Computed values

thermal ALD of Pt on Pt(111) from Pt(acac)2, then chd (doses: 10 Pa for 2 s then 100 Pa for 10 s, with 5 s purges, acac: acetylacetonate, chd: 1,3-cyclohexadiene) was studied in a mean-field microkinetic model on optB88-vdW//rev-vdW-DF2 (worse than guessing on published processes) (remark: this model missed its lab check; the model has no sink for the precursor's carbon, so any that stays limits growth; no growth of Pt, with solid C favoured; that may be false, as this functional puts deposition too far uphill), where its net Pt growth per cycle (400 °C) equals 0.00 atoms/nm².